Calculated properties

Compound & Case & Theory & Remark & Initial-state ΔBE(O 1s) vs. the O mean in the defect-free film [eV] & Initial-state chemical shift of the O 1s XPS binding energy from the same atom's defect-free value [eV] \\
\hline
amorphous In-Ga-Zn-O (In:Ga:Zn = 1:3:6) & O atom (neighbours Zn at 1.90 Å (which has 4 O), Zn at 1.91 Å (4 O), In at 2.00 Å (4 O); 3.73 Å from the defect) at an O vacancy (charge +2; the missing O was bonded to 1 Ga and 2 Zn; nearest metals Ga at 1.8 Å, Zn at 2.6 Å, Zn at 3.0 Å, Zn at 3.3 Å and Zn at 3.5 Å) & r2SCAN & not checked against measurements; a learned potential made the glass; includes a lasting rearrangement of the glass; without the cell's charged background, about 0.2 eV higher per unit of positive charge; with the core hole its sign may differ & -0.53 & -1.24 \\